Within r²SCAN, Ag₂AuIn₂Sb₂ [P1̄, triclinic] is found to have a mean Ag–neighbor distance (7 nearest neighbors) of 2.894 Å.